Compound	Symmetry	Case	Method	Remark	Result	lab value
RbBF4	Cmcm, No. 63	-	DFT-PBEsol	-	lowest optical phonon at the zone centre (negative if imaginary) 22.65 cm⁻¹; mean electronic relative permittivity 1.729; long-wavelength refractive index (mean over directions) 1.315	RbBF4 (Pnma): refractive index 1.333 (at 589 nm)
Sc2GaAlO6	P-6m2	-	rVV10	-	hole mass (harmonic mean over directions) 1.179 m_e	-
Ti2ZrNbSi4	Pm, No. 6	-	MACE-MPA-0 (machine-learned potential)	-	shear modulus (Hill average) 91.83 GPa; Young's modulus (Hill average) 230.3 GPa; Poisson's ratio (Hill average) 0.254; longitudinal speed of sound in a polycrystal 7.338 km/s; transverse speed of sound in a polycrystal 4.215 km/s; elastic Debye temperature 556.0 K	-
Ge3Hf3N8	Pm	-	PBE+rVV10L	-	calculated band gap 1.7 eV	-
PtCoSi2	Pm, No. 6	at 12 GPa	AM05	-	calculated band gap 0.0 eV	-
HfZrN2	P-6m2	-2% biaxial strain in the (0001) plane	rSCAN	doubtful	mean Fermi velocity 4.957 10⁵ m/s	-
zinc-blende BP	F-43m	+0.8% biaxial strain in the (001) plane	PET-MAD-S 1.6 (machine-learned potential)	-	energy relative to the unstrained cell 1.594 meV/atom; mean in-plane stress, positive in tension 2.807 GPa	-
HfAgS2	R3m, No. 160	-	DFT-PBE	-	formation energy -0.9 eV/atom	-
Al4NiPt3	R3, No. 146	[1-100] axis strained by +2%, remaining dimensions unchanged	EAM (force field)	-	energy relative to the unstrained cell 2.517 meV/atom; uniaxial stress, positive in tension 2.657 GPa	-
Sn3HfS2Se6	P3m1, No. 156	under biaxial strain of +0.8% in the (0001) plane	HSE06@PBE	-	calculated band gap 1.2 eV	-
SnSO4	-	sheet, in-plane strain: +1%, biaxial	DFT-PBEsol	-	electron affinity 3.5 eV	-
TiZrSi2O8	I-4m2	on the lattice of HfZrSi2O8	DFT-PBE	-	calculated band gap 2.3 eV	-
ZnCdSe2	P3m1, No. 156	-	PET-MAD-S 1.6 (machine-learned potential)	without LO-TO splitting	highest zone-center phonon frequency 208 cm-1	-
InAlSb2	P3m1	-	DFT-PBE	-	bulk modulus 41 GPa	-
Sr2Cs5As3	I4/mmm, No. 139	-	DFT (LDA)	doubtful: it includes the strain energy of another functional's geometry	formation energy -0.6 eV/atom	-
MoWO6	P2_1/m, No. 11	-	r²SCAN+rVV10	doubtful: it includes the strain energy of another functional's geometry	formation energy -2.2 eV/atom	-